Computed values

Q: What does rVV10 give for C₅FeO₅ (C2/c, no. 15) (at 0.5 gigapascals) (remark: doubtful)?
A: The hole mass (harmonic mean over directions) is 5.616 m_e.

Task: estimate the rSCAN result for α-magnesium sesquicarbide (remark: doubtful).
Answer: hole mass (harmonic mean over directions) 1.247 m_e

Task: estimate the HSE result for TiZrK₂O₆ (Cm, no. 8) (+1.6% [100] uniaxial strain, lateral dimensions fixed) (remark: doubtful).
Answer: hole mass (harmonic mean over directions) 4.705 m_e

Task: estimate the r2SCAN-L result for AuAg₂RbS₂ (C2/c, no. 15).
Answer: hole mass (harmonic mean over directions) 0.651 m_e